First-principles data

r2SCAN+U+rVV10 run on CoCrI4 [P21212] finished: net magnetic moment μ = 0.00 μB/atom
r2SCAN+U run on Fe2O(AsO4) [Pnma] finished: maximum local magnetic moment = 3.82 μB, magnetic polarization J = 0.00 T, E(lowest non-FM order) − E(FM) = -82 meV per magnetic atom
DFT (r2SCAN) run on Li2Rh4ZnGa [No. 166] finished: theoretical density = 9.08 g/cc, atomisation energy per atom = 4.03 eV per atom, total DOS at the Fermi energy = 0.83 per eV per atom
r2SCAN+rVV10 run on AgI [P3121] finished: net magnetic moment μ = 0.00 μB/atom